DFT results

Formula, System, Theory, Remark, Result
amorphous InGaZnO4, "O atom (bonded to 1 In and 2 Ga; 3.95 Å from the defect) at interstitial H (charge +1; as a hydroxyl; nearest metals Ga at 2.5 Å, In at 2.6 Å, In at 2.7 Å, In at 2.9 Å and Ga at 2.9 Å)", HSE06 on r2SCAN geometries, such values missed their lab check; a learned potential made the glass; includes a lasting rearrangement of the glass, C_Q(¹⁷O) 4.67 MHz
amorphous In-Ga-Zn oxide (In:Ga:Zn = 3:1:2), "O atom (bonded to 2 In and 1 Ga; to 3 In and 1 Ga without the defect; 2.90 Å from the defect) at an O vacancy holding one H (charge +1; as H on metal; the missing O was bonded to 2 In, 1 Ga and 1 Zn; nearest metals Zn at 1.8 Å, In at 2.0 Å, In at 2.1 Å, Ga at 2.8 Å and Ga at 3.5 Å)", r²SCAN, such values missed their lab check; a learned potential made the glass, C_Q(¹⁷O) 3.97 MHz; quadrupolar asymmetry parameter η_Q 0.39